formula; case; theory; remark; result
polar orthorhombic HfO2 with Ti substituting for 12.5% of the cations; (111) film at 0% biaxial strain, one quasi-random Hf28Ti4O64 cell, uniform polarization reversal with oxygen crossing the cation planes, through Pbcm; DFT-LDA; not checked against measurements; "polarization reversal barrier 134.3 meV per formula unit; end-point energy difference of the switching path (final minus initial) at fixed dopant arrangement 0.0 meV per formula unit; Psp (half the switching charge along c) 67.6 μC/cm2"
protonolysis reaction AlH(CH3)I(g) + HI(g) → AlHI2(g) + CH4(g); -; transition-state theory with Eckart tunneling on PBE0-D3(BJ)//ωB97X-D3(BJ); the same calculation in ωB97M-V missed its lab check on rates; "log₁₀ of the rate coefficient in cm³ molecule⁻¹ s⁻¹ at 100 °C in the high-pressure limit -13.9; log₁₀ of the rate coefficient in cm³ molecule⁻¹ s⁻¹ at 200 °C in the high-pressure limit -13.8; log₁₀ of the rate coefficient in cm³ molecule⁻¹ s⁻¹ at 300 °C in the high-pressure limit -13.7; log₁₀ of the rate coefficient in cm³ molecule⁻¹ s⁻¹ at 400 °C in the high-pressure limit -13.6"